First-principles data

| formula | symmetry | theory | remark | enthalpy of mixing ΔH_mix from the P21/m end members LaAlSe2 and LaAlS2 [meV atom⁻¹] |
|---|---|---|---|---|
| Al2La2SeS3 | Pm, #6 | HSE06 | doubtful: it includes the strain energy of another functional's geometry | 14.49 |